Computed values

Task: estimate the r²SCAN+rVV10 result for NbRbTeO6 in #115.
Answer: volume 15.0 Å³ per atom

Task: estimate the DFT (r2SCAN) result for TaZrSr2O6 in #14.
Answer: bulk modulus 169 GPa

Q: What does r²SCAN+rVV10 give for Ga5AgS8 in #81?
A: The shear modulus is 27 GPa and the Young's modulus is 68 GPa.

Q: What does DFT (r2SCAN) give for Rb2SiO3(001) surface in #64?
A: The surface energy is 0.26 J/m².